Al(N(CH3)2)3 on the Al/Ir-terminated IrAl(110) surface was studied in rev-vdW-DF2, where its shortest bond from adsorbate Al to surface Ir equals 2.47 Å, its shortest bond from adsorbate Al to surface Al equals 2.95 Å, its shortest bond from adsorbate N to surface Al equals 2.04 Å, its longest Al-N bond length within the adsorbate equals 2.01 Å and its longest C-N bond length within the adsorbate equals 1.49 Å.